{"formula": "SnGeTi2O8", "sg": "P3", "case": "at 6 GPa", "xc": "r2SCAN", "hole mass (harmonic mean over directions) [m_e]": 2.869}